Crystal & Symmetry & Case & Method & Remark & E$_{form}$ [eV] \\
\hline
LaCr$_{2}$BO$_{6}$ & R32, #155 & neutral La vacancy, 40-atom cell, from the pure elements & GGA-PBE & - & 5.41 \\
LiAgTa$_{2}$O$_{6}$ & R3, #146 & neutral Ta vacancy (site 1 of 2), 40-atom cell, from the pure elements & vdW-DF-cx & doubtful: it includes the strain energy of another functional's geometry & 13.80 \\
ordered Sn$_{0.5}$Ge$_{0.5}$ & P3m1, #156 & neutral Ge vacancy (next to 3 Ge and 1 Sn), 32-atom cell, Sn-rich & PET-MAD-S 1.6 (machine-learned potential) & - & 0.96 \\
NaMnAs & P4/nmm & neutral As-on-Mn antisite, 24-atom cell, from the pure elements & PET-OMat-S (machine-learned potential) & - & 1.04 \\